1. Ag3CsS2 (P6_3/mmc): HSEsol calculated band-gap energy 2.60 eV
2. LaCoH6 (R-3m): GW (G0W0@HSE06) calculated band-gap energy 3.34 eV
3. Zr2BaF10 (C2/m): PBE0 calculated band-gap energy 9.85 eV
4. GeF2 (P4_12_12): r2SCAN+rVV10 calculated band-gap energy 4.50 eV
5. ferroelectric CsH2AsO4: DD-r2SCANH with spin-orbit coupling calculated band-gap energy 8.66 eV
6. La8I4Br3 (P-6m2): DFT-r2SCAN calculated band-gap energy 0.00 eV
7. NiLi2F6 (P4_2/mnm): DFT-HSE06 calculated band-gap energy 4.09 eV
8. PbRbBr3 (Cmcm): DD-RSH-CAM with spin-orbit coupling calculated band-gap energy 3.75 eV
9. rutile MnF2 (P4_2/mnm): DFT-HSE06 calculated band-gap energy 4.83 eV [measured: band gap = 9.0 eV (rutile)]
10. Hg2AgBr5 (Cm): DFT-HSE06 calculated band-gap energy 1.69 eV
11. Tl2Cd3Te4 (P-3m1): DFT-HSE06 calculated band-gap energy 0.95 eV
12. Ta2SrCs2O7 (I4/mmm): DFT-HSE06 calculated band-gap energy 3.57 eV
13. Lu2C3N6 (R-3c): G0W0 with spin-orbit coupling calculated band-gap energy 6.36 eV
14. TaSeBr (P-1): DFT-HSE06 calculated band-gap energy 0.54 eV
15. AgK3 (Fm-3m): DFT-r2SCAN calculated band-gap energy 0.00 eV
16. Y2CaS4 (Fd-3m): DFT-HSE06 calculated band-gap energy 3.53 eV
17. HfSnSe3 (Pnma): DFT-HSE06 calculated band-gap energy 1.34 eV
18. Li5Fe2N4 (C2): DFT-r2SCAN calculated band-gap energy 0.00 eV
19. RbTlPbO2 (C2/m): DFT-HSE06 calculated band-gap energy 1.68 eV
20. Au4Cu3MnCs (Cm): DFT-r2SCAN calculated band-gap energy 0.00 eV
21. rhombohedral perovskite AlBiO3: r2SCAN+D4 calculated band-gap energy 3.43 eV
22. Bi2Li11I5 (R3m): DFT-HSE06 calculated band-gap energy 1.48 eV
23. LuKP2S6 (Fdd2): DD-RSH-CAM with spin-orbit coupling calculated band-gap energy 5.37 eV
24. Sr2PtIrO5 (P4/m), no spin: DFT-r2SCAN calculated band-gap energy 0.00 eV